With RPBE ΔSCF on r²SCAN+rVV10 geometries, we obtain for a surface Ta atom (bonded to 5 N, and to N of the adsorbate; 0.5 Å below the adsorbate-free surface's top heavy atom) beside intact adsorbed pyridine on uncovered, distorted (100) face of TaN in its cubic phase (coverage 0.65 × 10¹⁴ cm⁻²) (remark: its lab check passed, but had no case like this; the thin slab distorts; the surface is metastable, as it has a lower form; the slab is probably too thin, so it may be 0.4 eV off; its calibration, in a metal, may not carry over) a Ta 4f7/2 BE (vs. E$_F$, one-point calibration to experiment) of 23.86 eV.